DFT results

PBEsol on HSE06 geometries predicts that the hydrogen–boron complex (H_i–B_Mg) in rock salt magnesium monoxide (charge +1, spin 1/2, about Cs symmetry, nucleus: Mg with 6 O at 2.07 to 2.12 Å, 4.69 Å from the atom with the most spin) (remark: this charge is never the stable one; the isotropic part lacks core polarization) has an isotropic hyperfine constant a(²⁵Mg) of -8.04 MHz and an anisotropic ²⁵Mg hyperfine coupling constant b (A∥ = a + 2b) of -0.59 MHz.